CuLaTeSe (#14)
functional: r2SCAN+rVV10
Vzz(La): -8.48 ×10²¹ V/m²
La-site field-gradient asymmetry parameter: 0.39
absolute value of eQV_zz/h at the lanthanum nucleus: 42.2 MHz
highest NQR transition frequency for La: 8.91 MHz
Vzz(Cu): 1.06 ×10²¹ V/m²
Cu-site field-gradient asymmetry parameter: 0.78

intermetallic Ba2RhPd3Sn4 (#115)
functional: r²SCAN
volume-normalized absorption cross section of a small nanosphere in water (400–700 nm): 32 μm²/μm³
volume-normalized absorption cross section of a small nanosphere in water (700–1350 nm): 5.5 μm²/μm³

intermetallic Mg6PtAu2 (#71)
functional: r²SCAN
wavelength at the reflectance minimum: 550 nm
reflectance at the local minimum of the reflection spectrum: 75 %

Sr3Pd2Sn4 (C2/m)
functional: r²SCAN
bulk elastic modulus: 52 GPa

Al10Si2O19 (#36)
functional: r²SCAN
bulk/shear modulus ratio: 1.96
P-wave velocity VP: 9.46 km/s
S-wave velocity VS: 5.21 km/s
average sound speed v_avg: 5.81 km/s
Debye characteristic temperature: 783 K
amorphous limit of the lattice thermal conductivity: 2.3 W/m·K

LiCrMo2O8 (P-1)
functional: r2SCAN+U
average Bader charge of Li: 0.92 e
average Bader charge of Cr: 1.96 e
average Bader charge of Mo: 2.80 e
average Bader charge of O: -1.06 e

intermetallic MnCo2Pt8 (#12)
functional: r2SCAN with spin–orbit coupling
MAE per unit volume: 2.16 MJ/m³
E_MAE: 0.72 meV per magnetic atom
anisotropy field Ba: 7.0 T
dimensionless magnetic hardness (κ): 2.13
theoretical maximum energy product: 119 kJ/m³
net spin magnetization: 0.77 T

CaAlSn (P63/mmc)
functional: r²SCAN
remark: metallic, and in good metals electrons carry most of the heat
bulk/shear modulus ratio: 1.40
P-wave velocity VP: 4.81 km/s
S-wave velocity VS: 2.91 km/s
average sound speed v_avg: 3.21 km/s
Debye characteristic temperature: 323 K
amorphous limit of the lattice thermal conductivity: 0.67 W/m·K

lanthanum copper titanium sulfide La2CuTiS5 (#36)
functional: r²SCAN
hydrostatic pressure coefficient of the energy gap: -5.2 meV/GPa
computed band gap volume deformation potential: 0.41 eV
computed volume deformation potential of the minimum direct band gap: 0.43 eV
volume scaling exponent of the magnetic moment: 0.68
incompressibility K: 79.0 GPa

intermetallic LaHf2Co2 (#139)
functional: r²SCAN
DOS at the Fermi level (SOC included): 0.82 per eV per atom
cohesion energy calculated with SO coupling: 5.11 eV atom⁻¹

Lu4O4Se3 (Amm2)
functional: r²SCAN
average Bader charge of Lu: 2.13 e
average Bader charge of O: -1.42 e
average Bader charge of Se: -0.94 e

RbLi2PuI6 (R3)
functional: r2SCAN+rVV10 shifted to the HSE06 gap
absorption threshold for vertical transitions at α = 1 μm⁻¹: 3.13 eV
computed onset–gap separation (E_onset − E_gap): 0.38 eV
absorption threshold for vertical transitions at α = 10 μm⁻¹: 5.08 eV
direct-transition absorption coefficient α(589 nm): 0.00 per μm
photovoltaic efficiency limit of a 0.5 μm film from direct optical transitions: 2.8 %

CuCdRhF6 (P42nm)
functional: r2SCAN shifted to the HSE06 gap
computed onset–gap separation (E_onset − E_gap): 0.05 eV
absorption threshold for vertical transitions at α = 10 μm⁻¹: 1.62 eV
direct-transition absorption coefficient α(589 nm): 57 per μm
photovoltaic efficiency limit of a 0.5 μm film from direct optical transitions: 29.5 %

Tb5Si3B (#193)
functional: r²SCAN
mean imaginary dielectric constant ε₂ due to interband transitions at wavelengths of 800 to 2500 nm: 25

molybdenum ruthenium silicide Mo2RuSi (#71)
functional: r²SCAN
average QTAIM atomic volume of Mo: 13.7 Å3
average QTAIM atomic volume of Ru: 16.1 Å3
average QTAIM atomic volume of Si: 12.7 Å3

C28H14F10N4 (#2)
functional: r2SCAN+rVV10 shifted to the HSE06 gap
long-wavelength refractive index: 1.88
high-frequency dielectric constant: 3.52
n(589 nm): 2.01
Δn(λ → ∞): 0.801
double refraction for 589 nm light: 1.052
absorption threshold for vertical transitions at α = 1 μm⁻¹: 3.18 eV

C16H14N2O3S2 (#2)
functional: r2SCAN+rVV10 shifted to the HSE06 gap
n(589 nm) at 29° from the a axis: 1.72
principal index of refraction at λ = 589 nm with vibration direction 42° from c: 1.87
refractive index at 589 nm for light polarized at 46° to b: 2.11

C5H6O4S3 (C2/c)
functional: r2SCAN+rVV10
hole mass parallel to the c-axis: 0.76 m0
hole effective mass along the b axis: 1.1 m0

ordered NaI0.8Br0.2 (#139)
functional: r2SCAN+rVV10
computed band gap: 4.42 eV

Ni(NO3)2·2H2O (#14)
functional: r2SCAN+U+rVV10
electron effective mass parallel to the layers: 10 m0
electron DOS effective mass: 6.0 m0
effective density of states at the conduction band edge at 300 K: 3.6e+20 per cm³
gap to the next-higher conduction band in the same spin channel: 0.00 eV
spin splitting between the conduction band edges: 0.07 eV
hole effective mass mh*: 3.0 m0

rubidium potassium calcium chloride Rb2KCaCl5 (#71)
functional: r2SCAN+rVV10
absolute value of eQV_zz/h at the potassium nucleus: 1.01 MHz
highest NQR transition frequency for K: 0.580 MHz
Vzz(Ca): -0.77 ×10²¹ V/m²
Ca-site field-gradient asymmetry parameter: 0.74
absolute value of eQV_zz/h at the calcium nucleus: 0.758 MHz
highest NQR transition frequency for Ca: 0.153 MHz

barium iron iridium arsenide BaFeIrAs2 (#119)
functional: r²SCAN
Vzz(As): 5.41 ×10²¹ V/m²
As-site field-gradient asymmetry parameter: 0.64
absolute value of eQV_zz/h at the arsenic nucleus: 40.7 MHz
highest NQR transition frequency for As: 21.7 MHz

rubidium barium zinc fluoride RbBaZn2F8 (#82)
functional: HSE
largest sphere-integrated Zn moment magnitude: 0.19 μ_B
largest sphere-integrated F moment magnitude: 0.14 μ_B

thallium cerium tin bromide TlCeSn2Br8 (#10)
functional: r2SCAN+U
Sn 5s orbital occupancy per atom: 2.0
centroid of the occupied Sn 5s PDOS (E_VBM = 0): -5.20 eV
Sn 5p orbital occupancy per atom: 1.4
Br 4p orbital occupancy per atom: 5.4
centroid of the occupied Br 4p PDOS (E_VBM = 0): -2.23 eV

C2H9MnNO7P2 (#9)
functional: r2SCAN+U+rVV10
N 2p orbital occupancy per atom: 3.3
centroid of the occupied N 2p PDOS (E_VBM = 0): -8.04 eV
H 1s orbital occupancy per atom: 0.5
centroid of the occupied H 1s PDOS (E_VBM = 0): -6.94 eV
Mn 3d orbital occupancy per atom: 5.1
centroid of the occupied Mn 3d PDOS (E_VBM = 0): -1.75 eV

BaCu3Pd4O12 (Im-3)
functional: r2SCAN+U
μ_0M_s: 0.16 T
spin polarization at the Fermi level: 72 %

Au2Rb6ICl3 (#12)
functional: r2SCAN+rVV10
volume per atom: 38.9 Å^3/atom

intermetallic Fe4NiRh5 (#123)
functional: r²SCAN
μ_0M_s: 1.72 T
spin polarization at the Fermi level: -66 %

CrLaSeO6 (#163)
functional: r2SCAN+U
mean combined spin moment of each Cr atom and the polarization it induces: 3 μ_B

lithium yttrium protactinium sulfide Li2Y2PaS6 (#12)
functional: r²SCAN
width of the fully spin-polarized energy window below the VBM: 2.13 eV
spin splitting between the conduction band edges: 0.11 eV

YFe5Al (Pnma)
functional: r²SCAN
on-site magnetic moment m_Y: -0.28 μ_B
on-site magnetic moment m_Al: -0.15 μ_B

lithium bismuth platinum oxide LiBi2PtO6 (#14)
functional: r²SCAN
absolute value of eQV_zz/h at the bismuth nucleus: 84.2 MHz
highest NQR transition frequency for Bi: 13.2 MHz